Computed values

Task: estimate the r2SCAN result for Pd3Cu4 (R-3m).
Answer: V/N 13.4 Å3/atom

Task: estimate the PBE result for FeO(OH) (P212121).
Answer: theoretical smallest direct gap 1.66 eV